DFT results

Crystal & Space group & Method & Electron effective mass [m_e] \\
\hline
orthorhombic NaCaVO$_4$ & No. 63 & r2SCAN & 2.60 \\
Ca2AlO3Br & P4/nmm & r²SCAN+rVV10 & 0.90 \\
BaZnGeO4 & P63 & r2SCAN & 0.40 \\
tetragonal CaFe$_2$O$_4$ & No. 141 & r²SCAN+U & 15.00 \\